CrBO3 in R-3c by constrained RPA (on PBEsol's bands without spin) → cRPA Hubbard U for the frontier d bands 3.4 eV, cRPA Hund's coupling J for the frontier d bands 0.47 eV, correlation strength U/W of the frontier d bands from constrained RPA 3.09, ratio (cost of electron transfer between two ions)/(orbital broadening by hopping) 3.91
LiRuO₃ in No. 161, bands: r2scan by constrained RPA (on r2SCAN's bands without spin) → cRPA Hubbard U for the frontier d bands 2.0 eV, cRPA Hund's coupling J for the frontier d bands 0.23 eV, correlation strength U/W of the frontier d bands from constrained RPA 0.75, ratio (cost of electron transfer between two ions)/(orbital broadening by hopping) 0.90